Calculated properties

Ni2HgSi (nickel mercury silicide) in P4/mmm, at 12 GPa | DFT-PBE (remark: without LO-TO splitting) | highest zone-center phonon 346 cm-1
CsAg2In2As3 (cesium silver indium arsenide) in P-4m2, +0.75% biaxial strain in the (001) plane | SevenNet-0 (machine-learned potential) | volume 28 Å³/atom
Cs4AgInH8 (cesium silver indium hydride) in Cmmm | PET-OMAD-S (machine-learned potential) | volume 24 Å³/atom
Au2GeInNi2Pd2 in P3m1 | SevenNet-l3i5 (machine-learned potential) | volume 16 Å³/atom
Na3LiS4 in P-6m2, -3% uniaxial strain along [0001] | DFT-PBE | energy relative to the unstrained cell 3.265 meV/atom | uniaxial stress, positive in tension -1.504 GPa
Ni4SiGe3 in Pm, +1.6% biaxial strain in the (010) plane | CHGNet 0.3.0 (machine-learned potential) | volume 13 Å³/atom
ZrW2N3 (zirconium tungsten nitride) in C2/m | DFT-r2SCAN | density of states within about 0.4 eV of the Fermi level 0.484 states/eV per atom
NbSiAs in P4/nmm | AM05 (remark: without LO-TO splitting) | highest zone-center phonon 435 cm-1
YLaCl6 (yttrium lanthanum chloride) in P-6, +2% biaxial strain in the (0001) plane | DFT-r2SCAN | strain normal to the (0001) plane -1.950 %
B2InP3 in Cmcm | DFT (LDA) | volume 18 Å³/atom
BiSbTe3, 2D sheet, -0.5% biaxial strain in its plane | DFT-PBEsol | mean distance to the nearest neighbour 3.009 Å | height between the outermost atoms 7.478 Å | shortest distance from Bi to its first shell of neighbours 3.052 Å | longest distance from Bi to its first shell of neighbours 3.197 Å
Ge3Si3N8 in C2, on the lattice of Zr3Si3N8 | HSE06@PBE | calculated band gap 2.6 eV
Cs2AgInCl6 double perovskite in Fm-3m, +3% biaxial strain in the (001) plane | PET-OMAD-S (machine-learned potential) | energy relative to the unstrained cell 6.584 meV/atom | mean in-plane stress, positive in tension 1.101 GPa
Hf3Ti2Ga3 in P63/mcm, +1.6% biaxial strain in the (0001) plane, other dimensions held | DFT-PBEsol | magnetic moment 0.1 μB/atom
IrPdSi2 (iridium palladium silicide) in Pmn21, +3% biaxial strain in the (001) plane, other dimensions held | DFT-r2SCAN | density of states within about 0.2 eV of the Fermi level 0.166 states/eV per atom | energy relative to the unstrained cell 34.81 meV/atom | mean in-plane stress, positive in tension 11.90 GPa
intermetallic FePt2Ni3 in P4/mmm | DFT-PBEsol | lattice constant a 2.635 Å | lattice constant c 10.58 Å | density 14.06 g/cm³ | mean distance to the nearest neighbour 2.534 Å | shortest distance from Pt to its first shell of neighbours 2.601 Å | longest distance from Pt to its first shell of neighbours 2.635 Å
HNaO7P2Zn in P-1 | DFT-PBE | calculated band gap 4.5 eV
LiLaTi2O6 (lithium lanthanum titanium oxide) in I-42m, at 3 GPa | DFT-PBE (remark: doubtful) | electron effective mass 0.75 m_e
Ti2Fe4InAs (titanium iron indium arsenide) in R-3m | MACE-MPA-0 (machine-learned potential) | formation energy -0.2 eV/atom
intermetallic MnFePd6 in Fm-3m, on the lattice of MnFeNi6 | DFT-PBE | magnetic moment 1.0 μB/atom
GeBiGaS4 in I-4m2 | DFT-PBEsol | density of states within about 0.2 eV of the Fermi level 0.164 states/eV per atom
W3MoSe8 (tungsten molybdenum selenide) in Imm2, -3% uniaxial strain along [001] | rVV10 | hole mass (harmonic mean over directions) 1.000 m_e | energy relative to the unstrained cell 10.34 meV/atom | uniaxial stress, positive in tension -5.259 GPa
Mg2Zn3CdO6 (magnesium zinc cadmium oxide) in Cm, +1.5% uniaxial strain along [010] | SevenNet-0+D3(BJ) (machine-learned potential) | energy relative to the unstrained cell 0.879 meV/atom | uniaxial stress, positive in tension 1.465 GPa
BaS2 (barium sulfide) in C2/c, +2% biaxial strain in the (001) plane | PET-OMAD-S+D3(BJ) (machine-learned potential) | energy relative to the unstrained cell 3.095 meV/atom | mean in-plane stress, positive in tension 0.877 GPa